DFT results

1. LuTiO3Cl (space group C2/m): GGA-PBE minimum first-shell distance around Lu 2.135 Å, longest Lu–X distance (X = first-shell neighbor) 2.410 Å